Computed values

Li5HCl4 [I4/mmm], +2% strain applied along the [110] axis by r2SCAN+rVV10 => calculated bandgap energy 5.22 eV